Calculated properties

With r2SCAN, we obtain for an O atom (bonded to 1 In, 1 Ga and 2 Zn; 3.64 Å from the defect) at an O vacancy (charge +2; the missing O was bonded to 1 In, 1 Ga and 2 Zn; nearest metals Zn at 1.9 Å, Ga at 2.0 Å, Zn at 2.4 Å, In at 2.5 Å and Ga at 3.2 Å) in a-InGaZnO4 (remark: not checked against measurements; a learned potential made the glass; without the cell's charged background, about 0.2 eV higher per unit of positive charge; with the core hole its sign may differ) an initial-state O 1s core-level binding energy shift relative to the O average in the defect-free film of 0.36 eV and a change in the atom's initial-state O 1s binding energy on introducing the defect of -0.30 eV.

Calculations on an O atom (bonded to 2 In and 2 Zn; 3.07 Å from the defect) at interstitial H (charge -1; as a hydroxyl; nearest metals In at 2.3 Å, Zn at 2.3 Å, Zn at 2.6 Å, In at 2.7 Å and In at 2.8 Å) in amorphous oxide with a metal composition of In:Ga:Zn = 3:1:1 with r2SCAN (remark: not checked against measurements; a learned potential made the glass; it may ionize in a larger cell; metals trap two of the electrons, and in HSE06 such forms are almost never as stable as charge +1; without the cell's charged background, about 0.2 eV higher per unit of positive charge; with the core hole its sign may differ) yield an initial-state O 1s core-level binding energy shift relative to the O average in the defect-free film of 0.24 eV and a change in the atom's initial-state O 1s binding energy on introducing the defect of 0.44 eV.

Calculations on an O atom (bonded to 3 Ga and 1 Zn; to 3 Ga without the defect; 2.82 Å from the defect) at interstitial H (charge -1; as H on metal; nearest metals Zn at 1.6 Å, Zn at 2.2 Å, Zn at 2.4 Å, Zn at 2.8 Å and Ga at 2.8 Å) in amorphous gallium-zinc oxide (1:1 Ga:Zn) with r2SCAN (remark: not checked against measurements; a learned potential made the glass; usually not the lowest form at this charge; includes a lasting rearrangement of the glass; without the cell's charged background, about 0.2 eV higher per unit of positive charge; with the core hole its sign may differ) yield an initial-state O 1s core-level binding energy shift relative to the O average in the defect-free film of 0.47 eV and a change in the atom's initial-state O 1s binding energy on introducing the defect of 0.37 eV.

Calculations on an O atom (bonded to 3 In and 1 Ga; 3.57 Å from the defect) at interstitial H (charge +1; as a hydroxyl; nearest metals Zn at 2.3 Å, Ga at 2.4 Å, In at 2.6 Å, Ga at 3.0 Å and In at 3.0 Å) in amorphous oxide with a metal composition of In:Ga:Zn = 3:2:1 with r2SCAN (remark: not checked against measurements; a learned potential made the glass; without the cell's charged background, about 0.2 eV higher per unit of positive charge; with the core hole its sign may differ) yield an initial-state O 1s core-level binding energy shift relative to the O average in the defect-free film of -0.05 eV and a change in the atom's initial-state O 1s binding energy on introducing the defect of -0.09 eV.

With r2SCAN, we obtain for an O atom (neighbours Ga at 1.91 Å (which has 4 O), Ga at 2.04 Å (5 O), In at 2.20 Å (6 O); 3.63 Å from the defect) at interstitial H (charge -1; as H on metal; nearest metals Ga at 1.7 Å, In at 2.1 Å, Ga at 2.5 Å, Ga at 3.1 Å and Ga at 3.4 Å) in amorphous indium-gallium oxide (1:2 In:Ga) (remark: not checked against measurements; a learned potential made the glass; usually not the lowest form at this charge; without the cell's charged background, about 0.2 eV higher per unit of positive charge; with the core hole its sign may differ) an initial-state O 1s core-level binding energy shift relative to the O average in the defect-free film of -0.69 eV and a change in the atom's initial-state O 1s binding energy on introducing the defect of -0.58 eV.

With r2SCAN, we obtain for an O atom (bonded to 1 In and 3 Zn; 3.58 Å from the defect) at interstitial H (charge -1; as a hydroxyl; nearest metals Zn at 2.5 Å, Zn at 2.7 Å, In at 2.8 Å, Zn at 2.8 Å and In at 3.1 Å) in amorphous indium-zinc oxide (1:2 In:Zn) (remark: not checked against measurements; a learned potential made the glass; it may ionize in a larger cell; metals trap two of the electrons, and in HSE06 such forms are almost never as stable as charge +1; includes a lasting rearrangement of the glass; without the cell's charged background, about 0.2 eV higher per unit of positive charge; with the core hole its sign may differ) an initial-state O 1s core-level binding energy shift relative to the O average in the defect-free film of 0.40 eV and a change in the atom's initial-state O 1s binding energy on introducing the defect of -0.26 eV.

With r2SCAN, we obtain for an O atom (bonded to 2 Ga and 1 Zn; 3.07 Å from the defect) (the lower in shift of 2 such) at an O vacancy (charge +2; the missing O was bonded to 2 Ga and 1 Zn; nearest metals Ga at 2.3 Å, Zn at 2.3 Å, Ga at 2.4 Å, Ga at 3.1 Å and Ga at 3.4 Å) in amorphous Ga-Zn oxide (Ga:Zn = 2:1) (remark: not checked against measurements; a learned potential made the glass; without the cell's charged background, about 0.2 eV higher per unit of positive charge; with the core hole its sign may differ) an initial-state O 1s core-level binding energy shift relative to the O average in the defect-free film of 0.11 eV and a change in the atom's initial-state O 1s binding energy on introducing the defect of 0.35 eV.

Calculations on an O atom (bonded to 3 Ga; 1.75 Å from the defect) at an O vacancy holding two H (charge +2; as one H on metal and a hydroxyl; the missing O was bonded to 3 Ga; nearest metals Ga at 1.9 Å, Ga at 2.2 Å, Ga at 2.3 Å, In at 3.5 Å and Ga at 3.7 Å) in amorphous In-Ga oxide (In:Ga = 1:5) with r2SCAN (remark: not checked against measurements; a learned potential made the glass; without the cell's charged background, about 0.2 eV higher per unit of positive charge; with the core hole its sign may differ) yield an initial-state O 1s core-level binding energy shift relative to the O average in the defect-free film of 1.01 eV and a change in the atom's initial-state O 1s binding energy on introducing the defect of 0.24 eV.

With r2SCAN, we obtain for an O atom (neighbours Ga at 1.86 Å (which has 4 O), Ga at 1.89 Å (4 O), In at 2.17 Å (7 O); 3.36 Å from the defect) at an O vacancy (charge +2; the missing O was bonded to 1 Ga and 2 Zn; nearest metals Zn at 2.3 Å, Zn at 2.4 Å, Zn at 2.9 Å, Ga at 3.0 Å and Ga at 3.1 Å) in amorphous In-Ga-Zn oxide (In:Ga:Zn = 1:3:6) (remark: not checked against measurements; a learned potential made the glass; includes a lasting rearrangement of the glass; without the cell's charged background, about 0.2 eV higher per unit of positive charge; with the core hole its sign may differ) an initial-state O 1s core-level binding energy shift relative to the O average in the defect-free film of 0.56 eV and a change in the atom's initial-state O 1s binding energy on introducing the defect of 0.90 eV.

Calculations on an O atom (bonded to 1 Ga and 2 Zn; 3.14 Å from the defect) at an O vacancy (charge +2; the missing O was bonded to 1 Ga and 3 Zn; nearest metals Zn at 2.0 Å, Zn at 2.4 Å, Zn at 2.6 Å, Ga at 2.6 Å and Zn at 3.0 Å) in amorphous gallium-zinc oxide (1:5 Ga:Zn) with r2SCAN (remark: not checked against measurements; a learned potential made the glass; without the cell's charged background, about 0.2 eV higher per unit of positive charge; with the core hole its sign may differ) yield an initial-state O 1s core-level binding energy shift relative to the O average in the defect-free film of 0.03 eV and a change in the atom's initial-state O 1s binding energy on introducing the defect of 0.14 eV.

Calculations on an O atom (bonded to 2 In and 2 Zn; 3.75 Å from the defect) at an O vacancy with one H 2.5 Å away (charge -1; as H on metal; the missing O was bonded to 2 In and 2 Zn; the metals nearest to the vacant site are In at 1.6 Å, In at 1.9 Å, In at 2.5 Å, Zn at 2.5 Å and Zn at 2.8 Å) in amorphous oxide with a metal composition of In:Ga:Zn = 5:1:6 with r2SCAN (remark: not checked against measurements; a learned potential made the glass; it may ionize in a larger cell; metals trap two of the electrons, and in HSE06 such forms are almost never as stable as charge +1; includes a lasting rearrangement of the glass; without the cell's charged background, about 0.2 eV higher per unit of positive charge; with the core hole its sign may differ) yield an initial-state O 1s core-level binding energy shift relative to the O average in the defect-free film of -0.35 eV and a change in the atom's initial-state O 1s binding energy on introducing the defect of -0.10 eV.

With r2SCAN, we obtain for an O atom (bonded to 3 Ga; 3.26 Å from the defect) at interstitial H (charge -1; as a hydroxyl; nearest metals Ga at 2.4 Å, Ga at 2.4 Å, Ga at 2.6 Å, Ga at 2.6 Å and Ga at 2.6 Å) in a-Ga2O3 (remark: not checked against measurements; a learned potential made the glass; metals trap two of the electrons; includes a lasting rearrangement of the glass; without the cell's charged background, about 0.2 eV higher per unit of positive charge; with the core hole its sign may differ) an initial-state O 1s core-level binding energy shift relative to the O average in the defect-free film of 0.15 eV and a change in the atom's initial-state O 1s binding energy on introducing the defect of 0.02 eV.

With r2SCAN, we obtain for an O atom (neighbours Ga at 1.84 Å (which has 4 O), Ga at 1.89 Å (5 O), Zn at 2.02 Å (5 O)) in amorphous gallium-zinc oxide (5:1 Ga:Zn) (pristine, quenched model 8) (remark: not checked against measurements; a learned potential made the glass) an initial-state O 1s core-level binding energy shift relative to the O average in the defect-free film of -0.09 eV.

With r2SCAN, we obtain for an O atom (bonded to 3 In and 1 Ga; 3.42 Å from the defect) at an O vacancy holding one H (charge +1; as H on metal; the missing O was bonded to 4 In; nearest metals In at 2.1 Å, In at 2.1 Å, In at 2.4 Å, In at 2.5 Å and Ga at 3.4 Å) in amorphous In-Ga oxide (In:Ga = 2:1) (remark: not checked against measurements; a learned potential made the glass; without the cell's charged background, about 0.2 eV higher per unit of positive charge; with the core hole its sign may differ) an initial-state O 1s core-level binding energy shift relative to the O average in the defect-free film of 0.09 eV and a change in the atom's initial-state O 1s binding energy on introducing the defect of 0.05 eV.

Calculations on an O atom (bonded to 3 In and 1 Zn; 3.93 Å from the defect) at interstitial H (charge +1; as a hydroxyl; nearest metals In at 2.6 Å, In at 2.6 Å, In at 2.6 Å, In at 2.7 Å and Zn at 2.8 Å) in amorphous indium-zinc oxide (2:1 In:Zn) with r2SCAN (remark: not checked against measurements; a learned potential made the glass; includes a lasting rearrangement of the glass; without the cell's charged background, about 0.2 eV higher per unit of positive charge; with the core hole its sign may differ) yield an initial-state O 1s core-level binding energy shift relative to the O average in the defect-free film of 0.48 eV and a change in the atom's initial-state O 1s binding energy on introducing the defect of 0.21 eV.

With r2SCAN, we obtain for an O atom (bonded to 1 In, 1 Ga and 1 Zn; 2.77 Å from the defect) at an O vacancy holding one H (charge -1; as H on metal; the missing O was bonded to 2 Ga and 1 Zn; nearest metals Zn at 1.6 Å, Ga at 1.7 Å, Ga at 1.9 Å, Ga at 3.2 Å and Ga at 3.2 Å) in amorphous oxide with a metal composition of In:Ga:Zn = 1:4:1 (remark: not checked against measurements; a learned potential made the glass; metals trap two of the electrons, and in HSE06 such forms are almost never as stable as charge +1; without the cell's charged background, about 0.2 eV higher per unit of positive charge; with the core hole its sign may differ) an initial-state O 1s core-level binding energy shift relative to the O average in the defect-free film of 0.07 eV and a change in the atom's initial-state O 1s binding energy on introducing the defect of 0.16 eV.

With r2SCAN, we obtain for an O atom (bonded to 2 In and 1 Ga; 3.11 Å from the defect) at interstitial H (charge -1; as H on metal; nearest metals In at 1.9 Å, In at 1.9 Å, In at 2.8 Å, Ga at 3.0 Å and Ga at 3.1 Å) in amorphous oxide with a metal composition of In:Ga:Zn = 2:3:1 (remark: not checked against measurements; a learned potential made the glass; usually not the lowest form at this charge; includes a lasting rearrangement of the glass; without the cell's charged background, about 0.2 eV higher per unit of positive charge; with the core hole its sign may differ) an initial-state O 1s core-level binding energy shift relative to the O average in the defect-free film of -0.13 eV and a change in the atom's initial-state O 1s binding energy on introducing the defect of 0.04 eV.

Calculations on an O atom (bonded to 1 In and 3 Zn; 3.54 Å from the defect) at interstitial H (charge +1; as a hydroxyl; nearest metals Zn at 2.2 Å, Zn at 2.4 Å, Zn at 2.6 Å, Zn at 2.7 Å and In at 2.8 Å) in amorphous In-Zn oxide (In:Zn = 1:5) with r2SCAN (remark: not checked against measurements; a learned potential made the glass; without the cell's charged background, about 0.2 eV higher per unit of positive charge; with the core hole its sign may differ) yield an initial-state O 1s core-level binding energy shift relative to the O average in the defect-free film of 0.30 eV and a change in the atom's initial-state O 1s binding energy on introducing the defect of 0.15 eV.

Calculations on an O atom (bonded to 3 In; 3.04 Å from the defect) at an O vacancy (charge +2; the missing O was bonded to 4 In; nearest metals In at 2.2 Å, In at 2.2 Å, In at 2.4 Å, In at 2.4 Å and In at 3.0 Å) in amorphous In-Zn oxide (In:Zn = 5:1) with r2SCAN (remark: not checked against measurements; a learned potential made the glass; without the cell's charged background, about 0.2 eV higher per unit of positive charge; with the core hole its sign may differ) yield an initial-state O 1s core-level binding energy shift relative to the O average in the defect-free film of 0.09 eV and a change in the atom's initial-state O 1s binding energy on introducing the defect of 0.05 eV.

Calculations on an O atom (bonded to 2 Ga and 1 Zn; 3.07 Å from the defect) at an O vacancy (charge 0; the missing O was bonded to 1 In and 2 Ga; nearest metals Ga at 1.6 Å, In at 1.9 Å, Ga at 2.4 Å, Zn at 2.8 Å and In at 3.6 Å) in amorphous oxide with a metal composition of In:Ga:Zn = 1:2:1 with r2SCAN (remark: not checked against measurements; a learned potential made the glass; with the core hole its sign may differ) yield an initial-state O 1s core-level binding energy shift relative to the O average in the defect-free film of -0.11 eV and a change in the atom's initial-state O 1s binding energy on introducing the defect of 0.03 eV.

Calculations on an O atom (bonded to 2 In and 1 Ga; 2.88 Å from the defect) at an O vacancy holding two H (charge 0; as two H on metals; the missing O was bonded to 2 In and 2 Ga; nearest metals Ga at 2.2 Å, Ga at 2.2 Å, In at 2.3 Å, In at 2.8 Å and In at 3.4 Å) in amorphous indium-gallium oxide (1:1 In:Ga) with r2SCAN (remark: not checked against measurements; a learned potential made the glass; with the core hole its sign may differ) yield an initial-state O 1s core-level binding energy shift relative to the O average in the defect-free film of -0.11 eV and a change in the atom's initial-state O 1s binding energy on introducing the defect of -0.04 eV.

With r2SCAN, we obtain for an O atom (neighbours Zn at 1.87 Å (which has 3 O), Zn at 1.94 Å (4 O), Zn at 2.03 Å (4 O), Zn at 2.14 Å (4 O); 2.28 Å from the defect) at an O vacancy (charge +2; the missing O was bonded to 1 In and 2 Zn; nearest metals Zn at 2.1 Å, Zn at 2.1 Å, In at 2.5 Å, In at 3.4 Å and Zn at 3.5 Å) in amorphous In-Zn oxide (In:Zn = 1:1) (remark: not checked against measurements; a learned potential made the glass; without the cell's charged background, about 0.2 eV higher per unit of positive charge; with the core hole its sign may differ) an initial-state O 1s core-level binding energy shift relative to the O average in the defect-free film of 0.48 eV and a change in the atom's initial-state O 1s binding energy on introducing the defect of 0.85 eV.

Calculations on an O atom (bonded to 2 In and 1 Ga; 3.44 Å from the defect) at interstitial H (charge +1; as a hydroxyl; nearest metals Zn at 2.4 Å, Zn at 2.5 Å, Zn at 2.7 Å, Zn at 2.8 Å and Ga at 3.1 Å) in amorphous In-Ga-Zn oxide (In:Ga:Zn = 3:1:2) with r2SCAN (remark: not checked against measurements; a learned potential made the glass; without the cell's charged background, about 0.2 eV higher per unit of positive charge; with the core hole its sign may differ) yield an initial-state O 1s core-level binding energy shift relative to the O average in the defect-free film of -0.04 eV and a change in the atom's initial-state O 1s binding energy on introducing the defect of 0.00 eV.

With r2SCAN, we obtain for an O atom (bonded to 4 In; 3.72 Å from the defect) at interstitial H (charge -1; as H on metal; nearest metals Ga at 1.6 Å, In at 2.9 Å, In at 3.1 Å, Zn at 3.2 Å and In at 3.3 Å) in amorphous oxide with a metal composition of In:Ga:Zn = 10:1:1 (remark: not checked against measurements; a learned potential made the glass; the structure isn't a minimum in HSE06; usually not the lowest form at this charge; without the cell's charged background, about 0.2 eV higher per unit of positive charge; with the core hole its sign may differ) an initial-state O 1s core-level binding energy shift relative to the O average in the defect-free film of 0.21 eV and a change in the atom's initial-state O 1s binding energy on introducing the defect of 0.07 eV.

With r2SCAN, we obtain for an O atom (bonded to 3 In; 3.62 Å from the defect) at an O vacancy with one H 3.8 Å away (charge -1; as H on metal; the missing O was bonded to 3 In; the metals nearest to the vacant site are In at 1.8 Å, In at 1.9 Å, In at 2.2 Å, In at 3.5 Å and In at 3.5 Å) in amorphous In2O3 (remark: not checked against measurements; a learned potential made the glass; it may ionize in a larger cell; metals trap two of the electrons, and in HSE06 such forms are almost never as stable as charge +1; without the cell's charged background, about 0.2 eV higher per unit of positive charge; with the core hole its sign may differ) an initial-state O 1s core-level binding energy shift relative to the O average in the defect-free film of -0.07 eV and a change in the atom's initial-state O 1s binding energy on introducing the defect of 0.01 eV.